According to r2SCAN+rVV10, a bilayer of ZrSSe (S-Zr-Se from the bottom) on ZrSSe (Se-Zr-S from the bottom) in AcB BcA stacking (sites lettered from the bottom, anions in capitals) (remark: not checked against measurements) has an energy relative to AcB CaB stacking of 63.29 meV per unit cell and a van der Waals gap (distance between facing atomic planes) of 3.565 angstrom.